DFT results

| Crystal | Case | Functional | Remark | Result |
|---|---|---|---|---|
| CH3C(O)CHC(CH2)O* → CH3C(O)CHCCH2* + O* on Mo(321) | - | optB88-vdW//rev-vdW-DF2 | the same calculation in rev-vdW-DF2 missed its lab check | reaction barrier measured from the adsorbed reactant 0.59 eV |
| reaction NH3* → NH2* + H* on Ru(0001) precovered with 0.6 cymene per nm² | 1.59 nm² cell, cymene: p-cymene | RPBE//rev-vdW-DF2 | - | reaction barrier measured from the adsorbed reactant 1.30 eV; reverse activation energy relative to the separately adsorbed products 1.34 eV |